Simulation summary

Al(CH3CH(CH2)CH3)2F* on Al-terminated Al3Ti(110) by rev-vdW-DF2 (remark: some starts fell apart, so it may be short-lived) => shortest bond from adsorbate Al to surface Al 2.68 Å, shortest bond from adsorbate Al to surface Ti 2.88 Å, shortest bond from adsorbate C to surface Al 2.27 Å, shortest bond from adsorbate F to surface Al 1.88 Å, longest Al-C bond length within the adsorbate 2.19 Å, longest C-C bond length within the adsorbate 1.55 Å
Al(C2H5)2Br adsorbed on Al-terminated γ-TiAl(110) by rev-vdW-DF2 (remark: some starts fell apart, so it may be short-lived) => shortest bond from adsorbate Al to surface Al 2.66 Å, shortest bond from adsorbate Al to surface Ti 2.77 Å, shortest bond from adsorbate Br to surface Al 2.53 Å, shortest bond from adsorbate C to surface Al 2.13 Å, Al-Br bond length within the adsorbate 2.62 Å, longest Al-C bond length within the adsorbate 2.40 Å
AlH(CH3)2 on Al/Sc-terminated Al3Sc(111) with 16.4 preadsorbed Al atoms/nm², in-plane cell area 1.16 nm² by rev-vdW-DF2 (remark: the surface itself rearranges; the layer rearranges into a lower form than its reference; an adsorbed state may be short-lived) => shortest bond from adsorbate Al to surface Al 2.68 Å, shortest bond from adsorbate H to surface Al 1.69 Å, Al-C bond length within the adsorbate 1.97 Å, Al-H bond length within the adsorbate 1.82 Å
Al(Me-amd)(CH3) adsorbed on Al-terminated RuAl(100), Me-amd: N,N'-dimethylacetamidinate by rev-vdW-DF2 => shortest bond from adsorbate Al to surface Al 2.58 Å, shortest bond from adsorbate N to surface Al 2.03 Å, shortest bond from adsorbate C to surface Al 2.04 Å, longest Al-C bond length within the adsorbate 2.50 Å, longest Al-N bond length within the adsorbate 1.96 Å, longest C-N bond length within the adsorbate 1.56 Å
Al(N(CH3)2)2 adsorbed on Al-terminated θ-CuAl2(001) by rev-vdW-DF2 => shortest bond from adsorbate Al to surface Al 2.52 Å, shortest bond from adsorbate N to surface Al 2.10 Å, Al-N bond length within the adsorbate 1.99 Å, C-N bond length within the adsorbate 1.48 Å
adsorbed AlH2I on Al-terminated Al3Ta(110) by rev-vdW-DF2 => shortest bond from adsorbate Al to surface Al 2.62 Å, shortest bond from adsorbate Al to surface Ta 2.70 Å, shortest bond from adsorbate H to surface Al 1.78 Å, longest Al-H bond length within the adsorbate 1.77 Å, Al-I bond length within the adsorbate 2.57 Å